First-principles data

PBEsol+DMFT predicts that the (0001) face of Fe6ZrGe4 (iron zirconium germanide) (space group R-3m) (19.7 Å film) (remark: not the ground state) has a largest screened d-shell local moment in the paramagnetic phase of 1.977 μ_B, an instantaneous d-shell moment (maximum over sites) of 2.450 μ_B and a quasiparticle mass enhancement of 4.029.